Sr₃Ni₄Sn₄ (Immm); r2SCAN; plasma frequency 3.45 eV; Fermi velocity vF (rms) 4.07 ×10⁵ m/s; resistivity–mean free path product (ρλ) 17.9 ×10⁻¹⁶ Ω m²; plasma frequency along the direction where it is lowest 2.15 eV; highest plasma frequency ωp in any direction 4.25 eV; resistivity–mean free path product along the best axis 12.4 ×10⁻¹⁶ Ω m²